Mo3ReS8 in P-6m2, at 0.5 GPa | PBE+D3(BJ) | dilatation ΔV/V: -0.921 %
WReO6 in P4/mmm, No. 123, at 4 GPa | PBEsol | dilatation ΔV/V: -1.519 %
RuCoSi4 in R-3m, No. 166, at 10 GPa | r2SCAN | dilatation ΔV/V: -4.646 %
Co4InBi in P-6m2, No. 187, at 6 GPa | PBEsol | dilatation ΔV/V: -4.045 %